DFT results

| Compound | Space group | Functional | Result |
|---|---|---|---|
| SbAs₃Se₆(102̄) | P2₁/m, #11 | r2SCAN+rVV10 | surface energy 0.19 J/m2 |
| cristobalite-like boron phosphate | - | DD-r2SCANH | calculated band gap 12.16 eV |